Simulation summary

According to hybrid DFT (HSE06), a Si vacancy with 2 N in place of 2 C beside it near the interface of SiO2 on the polar faces of 4H-SiC (distance from interface 1 3.2 Å, within 4H-SiC, (0001) Si-face in contact with SiO$_2$) (remark: one site in one model; this method missed its lab check) has a position of the -1/-2 charge transition level relative to the valence-band maximum of 4H-SiC of 2.20 eV.